Simulation summary

r2SCAN predicts that Fe3Ti2Zr (space group P4/mmm) has a site-projected magnetic moment of Zr of -0.54 μB and a site-projected magnetic moment of Ti of -0.95 μB. r2SCAN gives BBO (BaB2O4) (space group Imma) a magnitude of e²qQ/h at the B site of 0.376 MHz and a max. NQR freq. (B) of 0.188 MHz.